First-principles data

monoclinic Ge<sub>6</sub>S<sub>5</sub>Se (space group C2/m) / DFT (LDA) / volume per atom: 18.9 Å³/atom
triclinic ZnTlAlSe<sub>3</sub>Te (space group P1) / DFT-r2SCAN / volume per atom: 27.9 Å³/atom